compound & case & functional & remark & Mo 3d core-electron binding energy shift (ΔCEBE) relative to the pristine lattice [eV] \\
\hline
2H-molybdenum(IV) sulfide & H(i)-O(S) pair, 2H polytype, at the measured lattice, charge +1, atom: Mo with 1 O at 2.17 Å and 5 S at 2.39 to 2.40 Å, 2.2 Å from the defect & PBEsol ΔSCF on r2SCAN geometries & such values missed their lab check, which had only other elements & 0.62 \\